DFT results

ordered Hg0.5Zn0.5S0.875Se0.125 (P3m1), -4.5% uniaxial strain along [0001], other dimensions held | HSE06 | calculated lowest direct bandgap: 1.244 eV
CuGaSiO4 (Cc), +3% biaxial strain in the (001) plane | r2SCAN | calculated lowest direct bandgap: 1.312 eV
SnO2 (tin(IV) oxide), sheet, +1% uniaxial strain in its plane, at right angles to a shortest lattice vector | rSCAN | calculated lowest direct bandgap: 3.904 eV
Li2N2S3O3 (C2), +2% uniaxial strain along [100], other dimensions held | r2SCAN0+D4 | calculated lowest direct bandgap: 2.760 eV